According to r²SCAN, Y20Al19B18 in P321 has a density of 4.28 g/cm³, a cohesive energy of 5.13 eV/atom and a states at Fermi level of 0.419 per eV per atom.

At the r²SCAN level, LuNiP in P-6m2 shows a density of 9.18 g/cm³, an energy above competing phases of -72 meV/atom, a cohesive energy of 5.42 eV/atom and a states at Fermi level of 0.41 per eV per atom.

At the GGA-PBEsol level, YPd5P in P4/mmm shows a density of 9.78 g/cm³ and a states at Fermi level of 0.31 per eV per atom.

According to r²SCAN, PbFCl-type ZrOS has a density of 5.60 g/cm³, an energy above competing phases of 29 meV/atom and a cohesive energy of 6.60 eV/atom. Experiment gives ZrOS (cubic, P213) a density of 4.87 g/cm³.

At the r²SCAN level, inverse Heusler Fe2RuSi shows a density of 8.36 g/cm³, an energy above competing phases of 26 meV/atom, a cohesive energy of 5.39 eV/atom and a states at Fermi level of 0.47 per eV per atom.

According to r²SCAN, ScNiC2 in Amm2 has a density of 5.01 g/cm³, an energy above competing phases of -12 meV/atom, a cohesive energy of 6.37 eV/atom and a states at Fermi level of 0.29 per eV per atom.

At the r2SCAN+rVV10 level, BaS3 in P-421m shows a density of 3.95 g/cm³, an energy above competing phases of -53 meV/atom and a cohesive energy of 4.18 eV/atom. In experiments on BaS3 (P-421m), the density is 3.94 g/cm³ (single crystal, X-ray density, X-ray diffraction).

At the r²SCAN level, AuAlSe2 in P4_2/m shows a density of 5.42 g/cm³ and a cohesive energy of 3.66 eV/atom.

At the r²SCAN level, Li4IrH3 in R-3m shows a density of 5.18 g/cm³, an energy above competing phases of 19 meV/atom and a states at Fermi level of 0.14 per eV per atom.

At the r2SCAN+rVV10 level, ZrAs2 in Pnma shows a density of 7.01 g/cm³, an energy above competing phases of -92 meV/atom, a cohesive energy of 5.03 eV/atom and a states at Fermi level of 0.12 per eV per atom.

According to rev-vdW-DF2, HfReSi in P-62m has a density of 13.85 g/cm³, an energy above competing phases of -195 meV/atom and a states at Fermi level of 0.24 per eV per atom.

According to GGA-PBEsol, Ni3P in R3 has a density of 8.08 g/cm³ and a states at Fermi level of 0.59 per eV per atom. In experiments on Ni3P (I-4), the density is 7.9 g/cm³ (pycnometry).

According to r²SCAN, MoAlB4 in P6/mmm has a density of 5.36 g/cm³, a cohesive energy of 5.82 eV/atom and a states at Fermi level of 0.38 per eV per atom.

At the r²SCAN level, NaAuAl in Pnma shows a density of 6.88 g/cm³, a cohesive energy of 3.10 eV/atom and a states at Fermi level of 0.34 per eV per atom.

At the r2SCAN+rVV10 level, TiO(SO4) in P2_12_12_1 shows a density of 2.93 g/cm³, an energy above competing phases of 8 meV/atom and a cohesive energy of 5.44 eV/atom. In the lab, TiO(SO4) (orthorhombic, Pmn21) shows a density of 2.96 g/cm³.

According to r²SCAN, BeCN2 in R3m has a density of 2.33 g/cm³, an energy above competing phases of 149 meV/atom and a cohesive energy of 5.69 eV/atom.